We ran r2SCAN+rVV10 on KInSn4S10 [C2/m, no. 12] (orbitals: In K S Sn) and found that its relative In-s weight at the valence band edge of the isolated layer is 0.00 %, its relative In-p weight at the valence band edge of the isolated layer is 0.00 %, its relative K-s weight at the valence band edge of the isolated layer is 0.00 %, its relative S-s weight at the valence band edge of the isolated layer is 0.00 %, its relative S-p weight at the valence band edge of the isolated layer is 98 % and its relative Sn-s weight at the valence band edge of the isolated layer is 0.00 %.